- L12 CuPd3: DFT-PBE (remark: doubtful: it includes the strain energy of another functional's geometry) ΔH_mix from the Fm-3m end members Pd and Cu -70.67 meV/atom
- L10 CuPd: MEAM (force field) (remark: doubtful: the cell and its end members may not have kept one structure) ΔH_mix from the Fm-3m end members Pd and Cu -162.0 meV/atom